DFT-r2SCAN predicts that TaZr₃C₄ (Pm-3m) has a σ_abs/V for a small spherical nanoparticle in water at λ = 400–700 nm of 11 μm²/μm³ and a σ_abs/V for a small spherical nanoparticle in water at λ = 700–1350 nm of 11 μm²/μm³.